Simulation summary

Crystal	System	Functional	Remark	¹⁷O NMR quadrupolar coupling parameter C_Q [MHz]
InGaZnO4 quenched into the amorphous state at 270 K ps⁻¹	O atom (bonded to 1 In and 2 Ga at 1.80 to 2.05 Å), undefected host, quenched structure no. 4	r2SCAN with semicore states	such values missed their lab check; a learned potential made the glass	4.49